DFT results

ZrAgGe2 (P4/nmm, #129)
functional: DFT (PBEsol)
bulk modulus: 122 GPa

Hf6MoSi (Pm-3, #200)
functional: PET-OMAD-S (machine-learned potential)
bulk modulus: 117 GPa

Cs3RbK2Bi2 (P3m1, #156)
functional: PET-MAD-S 1.6 (machine-learned potential)
bulk modulus: 9 GPa

Au5In (P2/m, #10)
functional: WC
bulk modulus: 168 GPa

Pd4Ag2ZnGa (P4/mmm, #123)
functional: PET-MAD-S 1.6 (machine-learned potential)
bulk modulus: 122 GPa

SnSi3O8 (C2, #5)
functional: rigid-ion Morse (force field)
bulk modulus: 10 GPa

Cu2TiSeTe2 (Cmc21, #36)
functional: SevenNet-0 (machine-learned potential)
bulk modulus: 48 GPa

ZnGa2GeO6 (R3, #146), on the lattice of ZnIn2GeO6
functional: DFT (PBEsol)
bulk modulus: 26 GPa

TlIrS2 (P63/mmc, #194)
functional: r2SCAN meta-GGA
bulk modulus: 77 GPa

Sc5Ag4Sn (P4/mmm, #123)
functional: PET-OMat-S (machine-learned potential)
bulk modulus: 75 GPa

HfAu4Zn (C2/m)
functional: DFT (PBEsol)
bulk modulus: 158 GPa

CaFeCoC2 (I-4m2, #119)
functional: r2SCAN meta-GGA
bulk modulus: 143 GPa

BaIrCu2 (R-3m, #166)
functional: PET-OMat-S (machine-learned potential)
bulk modulus: 67 GPa

Ru3Co3Ni (I4mm, #107)
functional: MACE-MPA-0 (machine-learned potential)
bulk modulus: 231 GPa

In2SeS (Cm, #8)
functional: r2SCAN+D3(BJ)
bulk modulus: 31 GPa

Na2LiMnH6 (P-3m1, #164)
functional: PET-OMat-S (machine-learned potential)
bulk modulus: 21 GPa

Cu2Al (I4/mmm, #139)
functional: SOGGA11
bulk modulus: 125 GPa

TaIr2 (Fd-3m, #227), on the lattice of TaCo2
functional: HSE06 hybrid DFT
bulk modulus: 616 GPa

Rb2CaMgBi2 (P-4m2)
functional: r2SCAN meta-GGA
bulk modulus: 19 GPa

Ca2Ag2MnNi7 (Pm, #6)
functional: MACE-MPA-0 (machine-learned potential)
bulk modulus: 97 GPa

NbCo2Al3 (P4/mmm)
functional: DFT (PBEsol)
bulk modulus: 177 GPa

Sr4SiGe3 (Cm, #8)
functional: r2SCAN meta-GGA
bulk modulus: 43 GPa

Sc2NiAlO6 (R3, #146)
functional: SevenNet-l3i5 (machine-learned potential)
bulk modulus: 144 GPa

Fe4Ir2GaSn (P-4m2, #115)
functional: r2SCAN meta-GGA
bulk modulus: 187 GPa